First-principles data

## beta1-NiZn, (110) surface plane, 9.6 Å film
LDA results
remark: doubtful
density of states within about 0.2 eV of the Fermi level: 0.356 states/eV per atom

## theta-Al₂Cu
PBEsol results
density of states within about 0.2 eV of the Fermi level: 0.347 states/eV per atom

## ordered Hf₀.₅Ti₀.₅N [P4/mmm, tetragonal], (110) surface plane, 8.8 Å film
PBEsol results
density of states within about 0.2 eV of the Fermi level: 0.457 states/eV per atom

## alpha-Nb₂C [Pnma, orthorhombic], (100) surface plane, 5.4 Å film
PBEsol results
density of states within about 0.2 eV of the Fermi level: 0.975 states/eV per atom

## ordered NiGe₀.₅Si₀.₅ [Pmc2₁, orthorhombic]
PBE results
density of states within about 0.2 eV of the Fermi level: 0.303 states/eV per atom
shear modulus (Hill average): 69.42 GPa
Young's modulus (Hill average): 180.2 GPa

## IrPdSi₂ [Pmn2₁, orthorhombic], (100) surface plane, 8.7 Å film
r²SCAN+rVV10 results
density of states within about 0.2 eV of the Fermi level: 0.387 states/eV per atom

## ordered W₀.₅Mo₀.₅ [P4/mmm, tetragonal], (110) surface plane, 9.0 Å film
PBE results
remark: doubtful
density of states within about 0.2 eV of the Fermi level: 0.883 states/eV per atom

## Ru [Fm3̄m, cubic]
PBE results
density of states within about 0.2 eV of the Fermi level: 1.057 states/eV per atom
mean Fermi velocity: 6.962 10⁵ m/s